{"compound": "Ti₂Rh₄Ni₂B", "space_group": "I4/mmm", "system": "+2% [110] uniaxial strain, lateral dimensions fixed", "method": "PBEsol", "D(E) averaged from about 0.2 eV below to about 0.2 eV above EF [states/eV per atom]": 0.662, "strain energy per atom [meV atom⁻¹]": 5.590, "uniaxial stress (tension positive) [GPa]": 6.968}
{"compound": "r-BN", "space_group": "R3m", "method": "GFN1-xTB (tight binding)", "reciprocal of the direction-averaged inverse hole effective mass [m_0]": 1.288}
{"compound": "Cs₂PtTe₂", "space_group": "Immm", "method": "MACE-MPA-0 (machine-learned potential)", "V/N [Å³ per atom]": 39.4}
{"compound": "HfTi2Pt4Sb4", "space_group": "C2", "method": "AM05", "remark": "doubtful: it includes the strain energy of another functional's geometry", "energy per atom referenced to the I-42m atomic arrangement [meV atom⁻¹]": -2.617}
{"compound": "CaPb₃Ge₂O₈", "space_group": "C2", "system": "uniaxially strained by +1% along [010]", "method": "HSE06", "largest Ca–ligand distance in the first coordination shell [Å]": 2.528, "average transverse strain [%]": -0.128}
{"compound": "SrMgHg₂In₂", "space_group": "P-3m1", "method": "HSE06", "theoretical bandgap energy [eV]": 0.00}
{"compound": "CuNb", "space_group": "Pm-3m", "system": "on the lattice of CuZr", "method": "r²SCAN", "remark": "without LO-TO splitting", "highest-frequency Γ mode without LO–TO splitting [1/cm]": 102}
{"compound": "In2Ge2O7", "space_group": "Fd-3m", "system": "-1.5% biaxial strain in the (111) plane", "method": "PBE0", "theoretical bandgap energy [eV]": 4.03, "lab value": "unstrained In2Ge2O7 (C2/m): band gap = 4.43 eV"}
{"compound": "TaNbBi2P2", "space_group": "Pm", "method": "PBEsol", "V/N [Å³ per atom]": 20.2}
{"compound": "Lu₃NbO₇", "space_group": "Pnma", "method": "MACE-MPA-0+D3(BJ) (machine-learned potential)", "bulk modulus B0 [GPa]": 148}
{"compound": "PbHg3S2Se2", "space_group": "Fmm2", "method": "PBEsol", "minimum optical phonon frequency ω_min at the Γ point (imaginary modes negative) [1/cm]": 17.19}
{"compound": "rocksalt TlCl", "system": "(110) in-plane biaxial strain of +2%, no out-of-plane cell relaxation", "method": "PET-OMat-S (machine-learned potential)", "remark": "without LO-TO splitting", "highest-frequency Γ mode without LO–TO splitting [1/cm]": 51, "lab value": "unstrained TlCl (Pm-3m): zone-centre TO phonon = 63 cm⁻¹ (infrared reflectivity oscillator fit)"}
{"compound": "SnGeSe₂", "space_group": "P4/mmm", "method": "r²SCAN", "density [g/cm³]": 5.844, "mean nearest-neighbour distance [Å]": 2.915}
{"compound": "L21 TiCo₂Al", "system": "uniaxially strained by +2% along [001]", "method": "PBEsol", "net magnetization [Bohr magnetons per atom]": 0.23, "lab value": "unstrained TiCo2Al (L2_1, Fm-3m): saturation moment per atom = 0.177 μB"}
{"compound": "Sr₂PtHg", "space_group": "R3m", "method": "rMS-RPBEl", "remark": "doubtful: it includes the strain energy of another functional's geometry", "formation enthalpy [eV per atom]": -0.52}
{"compound": "MnIr₃Pd", "space_group": "Imm2", "method": "r2SCAN-L", "remark": "not the ground state", "net magnetization [Bohr magnetons per atom]": 0.51}